{"compound": "otherwise H-covered Ge(001)-2×1, with its top layer of Si", "system": "band of the bend of SiH bonded to two Ge (the higher in wavenumber of 2 such; one mode per cell) at the reacting site after the step Cl* + H* → HCl(g) (with both atoms from the first of two neighbouring top atoms that aren't dimerised (SiH-Cl and SiH-H); each site atom also has an outer H), 2.6 nm² cell", "method": "rev-vdW-DF2", "remark": "the product may have lower forms", "harmonic frequency ω [1/cm]": 606}
{"compound": "tungsten silicide (WSi2)", "space_group": "I4/mmm", "system": "(102) surface plane, outer planes as cut: Si/W/Si/Si at depths of 0.0/0.4/0.8/1.2 Å, axes: 3.2 × 3.2 × 7.9 Å", "experimental value": "WSi2 (I4/mmm): work function = 4.7 eV (approximate mid-value of reported values)", "method": "RPBE//rev-vdW-DF2", "remark": "not checked against measurements", "workfunction [eV]": 4.57}
{"compound": "indium gallium zinc oxide (InGaZnO4)", "space_group": "P2/m", "system": "O_{i}–O_{i} complex, with its cations ordered, in its lowest form at each charge", "method": "DD-r²SCAN", "remark": "not checked against measurements", "V_rel (q = -2, EF = VBM) [Å^3]": 14.7, "relaxation volume in charge state -2 with the Fermi level at the conduction band minimum [Å^3]": 7.4, "biaxial strain coefficient of the formation energy ((001) plane, tensile strain positive) in charge state -2, Fermi energy at the valence-band maximum [meV/%]": -337, "strain derivative of the defect formation energy under uniaxial tension along [100], charge state -2, Fermi level at the VBM [meV/%]": -100}
{"compound": "V_O defect in the interface region of Si2N2O on Si(001)", "system": "2.8 Å into the amorphous Si2N2O from interface 2, at a site bonded to 2 Si", "method": "HSE", "remark": "one site in one model; this method missed its lab check", "+2/0 CTL with respect to the VBM of Si [eV]": 0.32, "depth of the (+2/0) transition level below the Si conduction band edge [eV]": 0.81, "defect level (+2/0) above EV of a-Si2N2O [eV]": 2.00, "trap depth below the conduction band of amorphous Si2N2O, +2/0 transition [eV]": 3.01}
{"compound": "intrinsic fault in the (111) stacking of a random fcc Cu0.917Si0.083 alloy", "system": "without segregation", "method": "r²SCAN", "remark": "this method missed its lab check", "planar fault energy [mJ/m²]": -10.8}
{"compound": "baddeleyite-type HfO2", "system": "v_{Hf}, net spin 1 μB at charge +1 and 0 μB at charge 0", "method": "HSE", "remark": "the same atoms are lower as another defect; the host also self-traps holes; such energies were too low in their lab check", "vertical hole photoionization energy of the defect in charge state +1 [eV]": 2.28}
{"compound": "reactant complex of the gas-phase protolysis WH2Cp2 + HCOOH → WH2(HCOO)Cp + CpH", "system": "singlet", "method": "ωB97X-D3(BJ)", "ΔS(298 K, 1 bar) relative to separated reactants [J/(mol K)]": -150.8, "sum of Hirshfeld atomic charges Σq over the fragment from reactant 1 [e]": 0.08}
{"compound": "decomposition of surface-bound MoOBr to surface-bound MoO and bromine adatom on Mo(321)", "method": "optB88-vdW//rev-vdW-DF2", "remark": "the same calculation in rev-vdW-DF2 missed its lab check", "Ea from the adsorbed reactant [eV]": 0.04}